Calculated properties

| Compound | Symmetry | Case | Method | On-site force constant of Sr (softest direction) [eV/Å²] | On-site force constant of Sr (intermediate direction) [eV/Å²] | On-site force constant of Sr (stiffest direction) [eV/Å²] |
|---|---|---|---|---|---|---|
| indium gallium zinc oxide | R3m, #160 | point defect Sr(In), ordered approximant, net defect charge -1 e | r2SCAN meta-GGA | 6.0 | 14.4 | 14.4 |